MnGe3Te4 (R-3m) by N12 => formation energy per atom 0.02 eV/atom